Computed values

1. cubic PdAl$_2$ (Fm$\bar{3}$m), molybdenum-on-aluminum substitution ($\mathrm{Mo_{Al}}$), site fraction 1/32: DFT-HSE06 (remark: doubtful) substitutional energy 3.2 eV
2. tetragonal copper thiophosphate (Cu$_3$PS$_4$) (I$\bar{4}$2m), silicon-on-phosphorus substitution ($\mathrm{Si_{P}}$), site fraction 1/4: DFT-PBEsol substitutional energy -1.2 eV
3. tetragonal iron trigallide (FeGa$_3$) (P4$_2$/mnm), rhenium-on-gallium substitution ($\mathrm{Re_{Ga}}$) (3-fold site), site fraction 1/24: DFT (LDA) (remark: doubtful: it includes the strain energy of another functional's geometry) substitutional energy 2.9 eV
4. orthorhombic Ca$_2$Ga$_2$O$_5$ (Ima2), copper-on-gallium substitution ($\mathrm{Cu_{Ga}}$) (6-fold site), site fraction 1/8: TM (remark: doubtful: it includes the strain energy of another functional's geometry) substitutional energy 3.9 eV